Q: What does r²SCAN + transition-state theory with r²SCAN vibrations give for Rh2Si (space group Pnma, No. 62) (stoichiometric crystal) (remark: this method missed its lab check on diffusion in compounds; a lower path may exist)?
A: The -d ln D/d(1/kBT) at 300 °C, D being the net-transport (not tracer) diffusivity of Rh along b is 2.34 eV, the log10 of the mass-transport (non-tracer) diffusion coefficient of Rh along the b axis in cm²/s at 100 °C is -33.0, the log10 of the mass-transport (non-tracer) diffusion coefficient of Rh along the b axis in cm²/s at 300 °C is -22.0, the log10 of the mass-transport (non-tracer) diffusion coefficient of Rh along the b axis in cm²/s at 400 °C is -19.0, the D0,b(Rh), net-transport diffusion coefficient, not tracer is 0.03 cm²/s and the activation volume for net-transport (non-tracer) diffusion of Rh along the b axis is 0.70 atomic volumes.

Task: estimate the PBEsol + transition-state theory with r²SCAN vibrations result for rhodium aluminide (space group Pm-3m, No. 221) (0.2 at.% excess Al) (remark: the same calculation in r2SCAN missed its lab check on diffusion in compounds; a lower path may exist).
Answer: diffusion activation energy Q of Rh for net transport, not tracer diffusion, at 300 °C 3.52 eV, log10 of the mass-transport (non-tracer) diffusion coefficient of Rh in cm²/s at 100 °C -49.8, log10 of the mass-transport (non-tracer) diffusion coefficient of Rh in cm²/s at 300 °C -33.2 and log10 of the mass-transport (non-tracer) diffusion coefficient of Rh in cm²/s at 400 °C -28.6